tetragonal Sr2MgCu3As4 in #115, neutral missing arsenic atom (V_{As}) (site 1 of 3), 40 atoms per supercell, pure elements as reference by HSE06 (remark: doubtful: it includes the strain energy of another functional's geometry) => defect formation energy 0.70 eV
tetragonal Ca4YSe5 in #87 by HSE06 => computed band gap 0.00 eV
monoclinic CsTaP2O8 in #12, neutral missing cesium atom (V_{Cs}), 48 atoms per supercell, pure elements as reference by PBEsol => defect formation energy 6.10 eV
ZrI2, Br substituting for I (site 1 of 2) in a sheet, 1 in 24 by r²SCAN+D3(BJ)-ATM => substitution energy -0.54 eV
tetragonal Ir8Pt in #139, (100) surface, 8.1 Å thin film by PBEsol => work function 5.06 eV
Ta3V3Rh2 in R32, (10-10) surface, 8.0 Å film by r²SCAN+SOC (remark: doubtful: it includes the strain energy of another functional's geometry) => surface energy 3.01 J/m2
monoclinic Cs2BaCd2O4 in #12 by SevenNet-l3i5 (machine-learned potential) (remark: without LO-TO splitting) => top optical phonon 421 cm-1
orthorhombic ordered Ta0.25Nb0.75Pt3 in #42 by HSE06 => computed band gap 0.00 eV